First-principles data

Cu₈La₄Ge₂Sb₅P (space group I4̄2m) was studied in DFT (PBEsol), where its volume equals 19.6 A^3/atom.